Calculated properties

crystal & symmetry & method & enthalpy of mixing ΔH_mix from the Pm-3m end members Nb3Mo13 and Ta3Mo13 [meV per atom] \\
\hline
Ta2NbMo13 & P4/mmm & HISS & 0.248 \\